Simulation summary

Within DFT (PBEsol), germanium on the nickel site (Ge(Ni)) in cubic NiTi₂ in Fd3̄m, No. 227 (1/8 substitution) is found to have a substitution energy of -0.59 eV.

Fluorine on the oxygen site (F(O)) (site 4 of 6) in monoclinic NbAlO₄ in P2, No. 3 (1/24 substitution) was studied in r2SCAN meta-GGA, where its net spin moment of the cell equals 1 μB.

Within HSE03, monoclinic SnPb₄S₄Se(010) surface in Cm, No. 8 (film thickness 4.2 Å) is found to have an electron affinity of 3.02 eV.

monoclinic Al₆Ni₃PtCo₂(100) surface in P2/m, No. 10 (film thickness 6.1 Å) was studied in PBEsol+DMFT, where its theoretical band gap equals 0.00 eV.

cubic PdRhScMg(110) surface in F4̄3m, No. 216 (film thickness 8.9 Å) was studied in r2SCAN meta-GGA, where its mean distance to the nearest neighbour equals 2.674 Å, its distance between the film's outermost nuclei equals 7.141 Å and its shortest distance between two atoms equals 2.586 Å.

Within HISS, a (110) slab of Al₄CoIr₅ (approximately 8 Å thick, with Cu on the outermost Co sites) is found to have a theoretical band gap of 0.00 eV.

Within TPSS, a neutral missing calcium atom (V(Ca)) in cotunnite-type CaH₂ in Pnma, No. 62 (24-atom host supercell) is found to have a theoretical widest gap near the Fermi level of 2.805 eV and a theoretical gap between filled and empty levels of 2.805 eV.

Experimentally, Al3Mn (phase not stated) has a band gap of 0 eV (metallic, no gap). tetragonal Al₃Mn in P4₂/mnm, No. 136 was studied in r2SCAN meta-GGA (remark: doubtful: the gap is so narrow that the bands may be crossed or inverted), where its theoretical band gap equals 0.11 eV.